| Crystal | Symmetry | System | Method | Result | measured |
|---|---|---|---|---|---|
| monoclinic ordered Sc0.25Al0.75N | Cm | - | a model fitted to full electron-phonon transport (PBEsol, on bands fitted to HSE06's) | best power factor with electrons, as a mean over directions, by a model fitted to full matrix elements 15 μW/(cm K²) | - |
| monoclinic AgMg2InS4 | Cm | - | r²SCAN+rVV10 | lattice thermal conductivity along a at 300 K by the Boltzmann equation in r2SCAN 1.06 W/(m K); lattice thermal conductivity along b at 300 K by the Boltzmann equation in r2SCAN 2.36 W/(m K); lattice thermal conductivity along c at 300 K by the Boltzmann equation in r2SCAN 1.52 W/(m K); free path beyond which half of the heat is carried at 300 K by the Boltzmann equation in r2SCAN 5.5 nm; mean lattice thermal conductivity with one isotope of each element at 300 K by the Boltzmann equation in r2SCAN 1.63 W/(m K); share of the heat-carrying phonons' scattering that is by four-phonon collisions at 300 K by the Boltzmann equation in r2SCAN 27.9 % | - |
| monoclinic CuMnCl3 | C2/m | - | r²SCAN+U+rVV10 | density 3.58 g/cm³; energy above competing phases 16 meV/atom | - |
| rhombohedral GeSe | R3m | - | r²SCAN+rVV10 | formation energy -0.19 eV/atom | GeSe (Pnma): formation enthalpy -50.3 kJ/mol, or -0.261 eV/atom (298.15 K, fluorine combustion calorimetry) |
| tetragonal CaHfPt | P4/nmm | - | r²SCAN+rVV10 | bulk modulus 76 GPa | - |
| orthorhombic Ca2CdSb2 | Pnma | temperature: 900, bands: hse06, doping: 19 | Boltzmann transport at a constant relaxation time (r²SCAN's bands fitted to HSE06's, with spin-orbit coupling) | Seebeck coefficient with 10¹⁹ electrons per cm³ at 900 K from the bands alone -310 μV/K; conductivity mass with 10¹⁹ electrons per cm³ at 900 K 0.35 mₑ; complexity factor with 10¹⁹ electrons per cm³ at 900 K 1.8; peak power factor with electrons at 900 K for 10 fs 21.2 μW/(cm K²); peak power factor with electrons at 900 K for 10 fs along the best axis 50.1 μW/(cm K²); ratio of the best axis's peak power factor with electrons at 900 K to the worst axis's at that doping 12.3 | - |
| SnB4O7 | Pmn21 | - | HSE | magnetic moment 0.00 μB/atom | - |
| rhombohedral SiTe | R3m | (01-15) surface plane | r²SCAN+D4 | surface energy 0.36 J/m2 | - |
| monoclinic Sr5Ge2N6 | C2/c | - | r²SCAN | lattice thermal conductivity along a at 300 K by the Boltzmann equation in r2SCAN 1.26 W/(m K); lattice thermal conductivity along b at 300 K by the Boltzmann equation in r2SCAN 1.10 W/(m K); lattice thermal conductivity along c at 300 K by the Boltzmann equation in r2SCAN 1.06 W/(m K); free path beyond which half of the heat is carried at 300 K by the Boltzmann equation in r2SCAN 2.0 nm; mean lattice thermal conductivity with one isotope of each element at 300 K by the Boltzmann equation in r2SCAN 1.15 W/(m K); share of the heat-carrying phonons' scattering that is by four-phonon collisions at 300 K by the Boltzmann equation in r2SCAN 17.0 % | - |
| MnO2 | Fd-3m | - | r²SCAN+U | free path beyond which half of the heat is carried at 300 K by the Boltzmann equation in r2SCAN+U 113.4 nm; share of the heat-carrying phonons' scattering that is by four-phonon collisions at 300 K by the Boltzmann equation in r2SCAN+U 2.0 % | - |
| Cs2AgZn(SCN)5 | Pmn21 | - | r²SCAN+rVV10 | bulk modulus 17 GPa | - |
| tetragonal Ti5In2Sb | I4/mmm | - | r²SCAN | ratio of the second-greatest to the greatest of the three principal plasma energies 1; share of sunlight that a flat surface absorbs 43 %; transmittance of daylight through a film 10 nm thick 25 %; plasmonic quality −ε1/ε2 at 633 nm 0.09; reflectance at 633 nm 58 %; contrast of the reflectance between polarisations at 633 nm 3 points | - |